DFT results

crystal; space group; case; theory; remark; calculated electronic band gap [eV]; measured
BiScO3; Cc; P = 10 GPa; HSEsol; -; 3.5; -
niobium(IV) fluoride (NbF4); I4/mmm; (001) biaxial strain, ε = +2%; HISS; -; 0.0; -
BiLuO4; P2/c; -; mTASK; -; 1.4; -
iron(III) phosphide (FeP); I4/mmm; -; rMS-RPBEl; -; 0.0; -
Sn2GeS6; P-3m1; keeping the Sn2GeSe6 lattice; TPSS; -; 0.7; -
KNaPH; P3m1; +3% uniaxial strain along [11-20], other dimensions held; HSEsol; -; 1.6; -
CrRbTe2O8; P-3; -; PBEsol; -; 0.2; -
Pd4Mn; P-1; +0.5% axial strain in the [010] direction; r2SCAN; -; 0.0; -
Zn2AgS4; Fd-3m; on the lattice of Co2AgS4; HSE12s; -; 0.0; -
α-ThSi2-type lanthanum disilicide; I4_1/amd; -; HSEsol; -; 0.0; band gap = 0 eV (tetragonal, a metal, no gap)
VSrF6; R-3m; ferromagnetic (10-11) planes stacked antiferromagnetically; PBEsol; doubtful: the gap is so narrow that the bands may be crossed or inverted; 0.1; -
Ir2CoFe13; P4/mmm; -; HSE06; -; 0.0; -